When a Zn atom (bonded to 4 O; 3.11 Å from the defect) at an O vacancy holding one H (charge +1; as H on metal; the missing O was bonded to 4 Zn; nearest metals Zn at 1.9 Å, Zn at 2.0 Å, Zn at 2.1 Å, Zn at 3.1 Å and Zn at 3.1 Å) in amorphous In-Zn oxide (In:Zn = 1:5) is calculated with r2SCAN (remark: such values missed their lab check; a learned potential made the glass), the quadrupole coupling C_Q of ⁶⁷Zn is -8.3 MHz and the field-gradient asymmetry η is 0.85.